First-principles data

compound  case  method  remark  binding energy Eb of the ruthenium 3d5/2 level with respect to the Fermi energy after calibration to one experimental line [eV]  Ru 3d5/2 relative binding energy (substrate line set to zero) [eV]  initial-state contribution to the substrate-referenced ruthenium 3d5/2 binding-energy shift [eV]  final-state relaxation term in BE(Ru 3d5/2) − BE(substrate Ru 3d5/2) [eV]
(0001) surface of ruthenium with every fcc hollow occupied by one hydrogen atom  surface Ru atom (bonded to 2 H and 9 Ru, and to O of the adsorbate; level with the adsorbate-free surface's top heavy atom; one of 3 alike) beside reacted atomic O (turned into OH (with H from the slab, on Ru)), adsorbed at an areal density of 0.99/nm²  r2SCAN ΔSCF on r2SCAN+rVV10 geometries  other products may be lower  279.98  -0.02  0.05  -0.07